AlVO4 (aluminum vanadate) (space group Cmmm, #65) | LAK | hole mass (harmonic mean over directions): 1.767 m_e
AlGa4PAs4 (space group Cm, #8), (001) plane strained biaxially by +2.25% | DFT-PBE | hole mass (harmonic mean over directions): 0.128 m_e
Zn3MgO4 (space group P3m1, #156), biaxially strained by -1.5% in the (10-10) plane, cell otherwise fixed | DFT-PBEsol | hole mass (harmonic mean over directions): 0.696 m_e | energy relative to the unstrained cell: 5.557 meV/atom | mean in-plane stress, positive in tension: -4.799 GPa
SiGe5N8 (space group Pm, #6) | DFT-PBEsol (remark: doubtful) | hole mass (harmonic mean over directions): 5.821 m_e